First-principles data

[RPBE] Al3Sc (L12, Cu3Au structure type), Σ5 (310)[001] symmetric tilt GB, Cu on Al site, areal solute density 1/1.06 nm⁻² (remark: not checked against measurements): E_seg,min (from a substitutional site in bulk Al3Sc, negative if bound) = -0.56 eV